Computed values

Compound  Case  Functional  Remark  Result
reaction Ru(tmm)(CO)3* → Ru(tmm)(CO)2* + CO* on Ru(0001) precovered with 7.5 H per nm²  1.59 nm² cell, tmm: trimethylenemethane  harmonic transition-state theory on rev-vdW-DF2  this method missed its lab check on clean surfaces' barriers; an adsorbed state may be short-lived; no saddle, as the path falls straight to the products; may be too fast, as any rise to the separated fragments isn't counted  log10 of the forward rate constant in s⁻¹ (200 °C) 12.2; log10 of the forward rate constant in s⁻¹ (300 °C) 12.3; log10 of the forward rate constant in s⁻¹ (400 °C) 12.4
the reaction cyclo[C(CH3)CH2CH2CH2CH2]* → cyclo[C(CH3)CH2CH2CH2CH]* + H* on Ir(211)  -  harmonic transition-state theory on rev-vdW-DF2  this method missed its lab check on barriers  log10 of the forward rate constant in s⁻¹ (200 °C) 13.0; log10 of the forward rate constant in s⁻¹ (300 °C) 13.1; log10 of the forward rate constant in s⁻¹ (400 °C) 13.1; log10 of the backward rate constant in s⁻¹ (300 °C, per site at unit coverages) 3.6
the reaction N2H4* → 2 NH2* on Rh(211)  -  harmonic transition-state theory on optB88-vdW//rev-vdW-DF2  the same calculation in rev-vdW-DF2 missed its lab check on barriers  log10 of the forward rate constant in s⁻¹ (200 °C) 10.9; log10 of the forward rate constant in s⁻¹ (300 °C) 11.4; log10 of the forward rate constant in s⁻¹ (400 °C) 11.7; log10 of the backward rate constant in s⁻¹ (300 °C, per site at unit coverages) -8.0; log10 of the reaction probability per collision from the gas (300 °C) 0.0
the reaction Mo(CH3NCH2)(N(CH3)2)3* → Mo(N(CH3)2)3* + CH3NCH2* on Mo(110)  -  harmonic transition-state theory on r²SCAN+rVV10//rev-vdW-DF2  the same calculation in rev-vdW-DF2 missed its lab check on barriers  log10 of the forward rate constant in s⁻¹ (200 °C) 8.4; log10 of the forward rate constant in s⁻¹ (300 °C) 9.3; log10 of the forward rate constant in s⁻¹ (400 °C) 10.0; log10 of the backward rate constant in s⁻¹ (300 °C, per site at unit coverages) -1.6
the reaction Si2H6* → 2 SiH3* on Si-terminated C54-TiSi2(111)  -  harmonic transition-state theory on rev-vdW-DF2  this method missed its lab check on barriers; no saddle, as the path falls straight to the products  log10 of the forward rate constant in s⁻¹ (200 °C) 8.4; log10 of the forward rate constant in s⁻¹ (300 °C) 8.9; log10 of the forward rate constant in s⁻¹ (400 °C) 9.2; log10 of the backward rate constant in s⁻¹ (300 °C, per site at unit coverages) 7.0; log10 of the reaction probability per collision from the gas (300 °C) -2.2
splitting of CHCHC* into CHC* + CH* on the mixed nitrogen/titanium-terminated TiN(100) surface  -  harmonic transition-state theory on rev-vdW-DF2  this method missed its lab check on barriers  log10 of the forward rate constant in s⁻¹ (200 °C) -5.8; log10 of the forward rate constant in s⁻¹ (300 °C) -2.5; log10 of the forward rate constant in s⁻¹ (400 °C) -0.2; log10 of the backward rate constant in s⁻¹ (300 °C, per site at unit coverages) 6.5
splitting of adsorbed Al(CH3)2Cl into adsorbed Al(CH3)2 and one chlorine adatom on the Al-terminated (001) face of theta-phase CuAl2 precovered with copper at an areal density of 21.9 atoms/nm²  A = 1.46 nm²  harmonic transition-state theory on rev-vdW-DF2  this method missed its lab check on clean surfaces' barriers; the surface itself rearranges; the layer rearranges into a lower form than its reference; an adsorbed state may be short-lived; it may split as it lands; the layer has a lower arrangement that the search missed; the barrier may be too high, as the path starts above the reactants' lowest state; counts from the reactant's rearranged layer; the top may be too high, as its layer is in a higher form than the reactant's; the layer is metastable  log10 of the forward rate constant in s⁻¹ (200 °C) 4.6; log10 of the forward rate constant in s⁻¹ (300 °C) 6.1; log10 of the forward rate constant in s⁻¹ (400 °C) 7.1